Simulation summary

Formula & Space group & System & Method & Result \\
\hline
gaseous Si(NMe2)3(dmp) & - & dmp: 3-dimethylaminopropyl & PBE0-D3(BJ) & d_min(Si-N), central atom to ligand 1.729 Å; maximum Si-N distance between the central atom and its ligands 4.727 Å; interatomic distance between the central silicon atom and the carbon atom of the ligand 1.872 Å; intrinsic atomic orbital charge on the central Si 1.41 e; QTAIM charge on the central Si 3.07 e \\
gaseous Si(NMe2)3(NiPr2) & - & - & PBE0-D3(BJ) & d_min(Si-N), central atom to ligand 1.728 Å; maximum Si-N distance between the central atom and its ligands 1.732 Å; intrinsic atomic orbital charge on the central Si 1.47 e; QTAIM charge on the central Si 3.15 e \\
gaseous Si(NMe2)2(OH)⁻ & - & singlet, anion of: bis(dimethylamido)(hydroxo)silicon & ωB97X-D3(BJ) & minimum center–ligand bond length r(Si–N) 1.810 Å; longest center-to-ligand Si–N distance 1.853 Å; d(Si–O) 1.742 Å; N-Si-N bond angle 95 deg; smallest angle between Si–N and Si–O bonds at the same Si atom 95 deg; ∠(N–Si–O)_max 104 deg \\
gaseous Si(NH2)3⁻ & - & singlet, anion of: triamidosilicon & ωB97X-D3(BJ) & minimum center–ligand bond length r(Si–N) 1.812 Å; longest center-to-ligand Si–N distance 1.828 Å; θ_min(N–Si–N) 93 deg; largest nitrogen–silicon–nitrogen bond angle 109 deg \\
hexagonal Si3N4 & P6_3/m & β-Si3N4 structure, (10-10)[-12-10] shear, other stress components relaxed & r2SCAN meta-GGA & shortest interatomic distance d(Si–N) at the highest stress for pairs that were neighbours before straining 1.68 Å; largest separation of initially neighbouring silicon and nitrogen atoms at the highest stress reached 1.82 Å \\